Calculated properties

With r2SCAN, we obtain for KNa2Cu2AgAs2 (C2/m) a magnetization M of 0.00 μB per atom.
With r2SCAN, we obtain for hexagonal InRhY (P-62m) a V/N of 21.2 Å³/atom.
Calculations on tetragonal MgGeN2 (I-42d) with r²SCAN+rVV10 yield a density of 4.45 g/cm^3, an E_compound − E_competing phases of 26 meV atom⁻¹ and an atomization energy per atom of 4.63 eV/atom. Measurements on MgGeN2 (Pna21) find a density of 4.41 g/cm³ (X-ray density, X-ray powder diffraction).
Calculations on SrIr3GaAl2 (P4/nmm) with HSE06 yield a calculated bandgap of 0.00 eV.
With r²SCAN+rVV10, we obtain for triclinic MoAs23Te24Se23Br (P1) a maximum magnetic moment on an individual atom of 1.99 Bohr magnetons, a magnetization of 0.00 T and an energy of the lowest non-ferromagnetic order relative to the ferromagnetic state of -11 meV per magnetic atom.
Calculations on the (110) surface of MgGaAlO4 (Imma) (against: water) with G0W0 from r²SCAN, with the vacuum from r²SCAN yield an IP (G0W0) of 8.39 eV and an electron affinity χ at the G_0W_0 level of 1.82 eV.
Calculations on the (10-14) surface of LaLu(BO3)2 (R-3) with r2SCAN yield an ionization potential (IP) of 6.16 eV.
Calculations on the (211) facet of cubic Ni2V3Si (Fd-3m) (spin polarisation off) with PBEsol yield a surface energy per unit area of 2.57 J m-2.
Calculations on rhombohedral Zr4YK6Se10 (R-3m) with r²SCAN+rVV10 yield an energy cost of exfoliation per unit area (ΔE_exf) of 34.6 meV/Å² and an exfoliation energy E_exf (dispersion term omitted) of 29.2 meV/Å².
With r²SCAN+rVV10, we obtain for tetragonal VO2F (P4/n) a density of 2.71 g/cm^3 and an atomization energy per atom of 5.52 eV/atom.
With G0W0 from r²SCAN (with r²SCAN's spin-orbit coupling added), we obtain for trigonal AsS3 (P321) a minimum vertical band gap from one-shot GW with spin-orbit coupling of 3.79 eV and a calculated offset of the smallest direct gap above the band gap in G0W0 with SOC of 0.41 eV.
Calculations on orthorhombic ordered W0.5Mo0.5Se2 (Pmma) with r²SCAN+rVV10 yield a density of 7.98 g/cm^3, an E_compound − E_competing phases of -1 meV atom⁻¹ and an atomization energy per atom of 4.89 eV/atom.
Calculations on hexagonal SnThLaCs3S6 (P6322) with HSE06 yield a calculated lowest direct bandgap of 2.87 eV.
Calculations on orthorhombic Sn4In4Cu3Ni8 (Amm2) with r2SCAN yield a V/N of 15.8 Å³/atom.
With r²SCAN+rVV10, we obtain for tetragonal CdCa4O5 (I4/m) a shear modulus of elasticity of 77 GPa and a Young's modulus of 191 GPa.
Calculations on monoclinic Hf2Cs2O5 (C2/m) with r2SCAN yield a calculated lowest direct bandgap of 4.57 eV.